Simulation summary

BaRuC (P42/mmc) / r2SCAN+rVV10 / calculated density: 6.30 g/cm3 / cohesive energy of the solid: 5.07 eV atom⁻¹ / D(E$_{F}$): 0.76 per eV per atom
In$_{2}$Cd$_{2}$ScLa (P3m1, trigonal) / GGA-PBEsol / calculated density: 7.23 g/cm3 / D(E$_{F}$): 0.24 per eV per atom
YIO$_{4}$ (Cmcm, orthorhombic) / r2SCAN+rVV10 / calculated density: 5.36 g/cm3 / signed distance to the hull of all other phases (positive above): 25 meV atom⁻¹ / cohesive energy of the solid: 4.79 eV atom⁻¹
CsRbN$_{6}$ (P4/mbm, tetragonal) / r²SCAN / calculated density: 3.11 g/cm3 / signed distance to the hull of all other phases (positive above): 1 meV atom⁻¹ / cohesive energy of the solid: 3.96 eV atom⁻¹